mBJ run on AlInSc2N4 (R-3m) finished: electron effective mass m* = 0.66 m_0